Computed values

- Cu on Ga in FER-type silica with 0 Ge: r2SCAN-D4 binding of CO 162 kJ/mol, binding of N2 78.3 kJ/mol, binding of CO2 47.1 kJ/mol, largest sphere that passes 3.9 Å